Computed values

DFT (r2SCAN) gives an O atom (bonded to 2 In and 1 Zn at 1.93 to 2.12 Å) in low-density non-crystalline InGaZnO₄ (mass density 4.75 g/cm³) (defect-free, quenched sample 4) (remark: such values missed their lab check; a learned potential made the glass) a quadrupole coupling C_Q of ¹⁷O of 5.12 MHz and a field-gradient asymmetry η of 0.04.
PBEsol on HSE06 geometries predicts that a Fe substitutional on Si in α-quartz silicon(IV) oxide (charge -2, spin 2, about C2 symmetry, nucleus: O with 2 Si at 1.59 to 1.63 Å, 4.44 Å from the atom with the most spin, mean of 2 alike) has an isotropic ¹⁷O hyperfine coupling a of -1.10 MHz, an axial ¹⁷O hyperfine coupling b (A∥ = a + 2b) of -0.17 MHz, a quadrupole coupling eQVzz/h of ¹⁷O of -4.96 MHz and a net spin on the atom (in its Voronoi cell) of 0.003 electrons.